DFT results

| formula | symmetry | theory | result |
|---|---|---|---|
| CaCoB14 | Imma | r²SCAN | quadrupole coupling size (Co) 71.0 MHz; highest NQR line (Co) 13.9 MHz |
| cubic (NH4)2PtCl6 | Fm-3m | r2SCAN+rVV10 | field gradient Vzz (N) 0.00 ×10²¹ V/m²; field gradient Vzz (H) 3.13 ×10²¹ V/m²; field gradient's asymmetry (H) 0.00; quadrupole coupling size (H) 0.217 MHz; highest NQR line (H) 0.162 MHz; field gradient Vzz (Pt) 0.00 ×10²¹ V/m² |